DFT results

[r2SCAN+rVV10] Ge2SbTe3 in #11: avg. distance from Te to its 2 NNs = 2.753 Å
[HSE06] CaIn2TeS3 in C2: avg. distance from Te to its 2 NNs = 2.782 Å, avg. distance from S to its 2 NNs = 2.487 Å
[PBEsol] SnAg2BaTe2SSe in #1: avg. distance from Te to its 2 NNs = 2.718 Å
[PBEsol] SnGeTeS3 in #1: avg. distance from Te to its 2 NNs = 2.653 Å
[r2SCAN] Ga2AlAsTe3 in Cm: avg. distance from Te to its 2 NNs = 2.624 Å